First-principles data

At the r²SCAN level, LaAuO2 (space group P63/mmc) shows a computed energy band gap of 2.88 eV. At the r2SCAN+U level, ZnMo2O4 (space group Fd-3m) shows an average volume per atom of 12.0 Å³ per atom. According to r²SCAN, Ga3SiCN3 (space group Pmn21) has a K0 of 205 GPa. At the r²SCAN level, GeV4Te4S4 (space group F-43m) shows a G of 29 GPa and a Young's modulus of 69 GPa.